Calculated properties

Task: estimate the DFT-r2SCAN result for MgBe2As2 (No. 164).
Answer: net magnetic moment μ 0.00 μ_B/atom

Task: estimate the DFT-r2SCAN result for the (1 1 0) face of Mo3B4O15 (No. 6).
Answer: surface formation energy 0.36 J/m²

Task: estimate the r²SCAN+rVV10 result for YAsF6 (No. 146) (no spin).
Answer: volumetric mass density 3.78 g/cm3 and atomization energy per atom 4.77 eV per atom

Task: estimate the DFT-r2SCAN result for La2Sn2Te (I4/mmm).
Answer: volumetric mass density 6.72 g/cm3, E_compound − E_competing phases 23 meV/atom, atomization energy per atom 4.50 eV per atom and electronic DOS g(E_F) 0.50 per eV per atom

Task: estimate the DFT-r2SCAN result for Cs2TeI4Cl2 (No. 12).
Answer: shear modulus 5 GPa and elastic modulus (E) 12 GPa

Task: estimate the DFT-r2SCAN result for La3Ru7 (No. 11).
Answer: volume 20.9 Å³ per atom

Q: What does PBEsol+DMFT at 600 K give for BaVO3 (P63/mmc) (double counting: following, bands: pbesol, kelvin: 600)?
A: The magnetic-ion contribution to the states at the poorer edge of the DMFT gap (0 if there is no gap or a wide band sets it) is 0.00 %.

Task: estimate the r²SCAN+U result for MgNi2GeO5 (No. 74).
Answer: ΔE_f -1.89 eV per atom